ωB97M-V//ωB97X-D3(BJ) predicts that the gas-phase insertion Pt(CH3)3Cp + SiHCl → Pt(SiHClCH3)(CH3)2Cp (remark: this method missed its lab check on activation energies) has an enthalpy barrier at 298 K with respect to the free reactants on the singlet potential energy surface of 22.6 kJ mol⁻¹.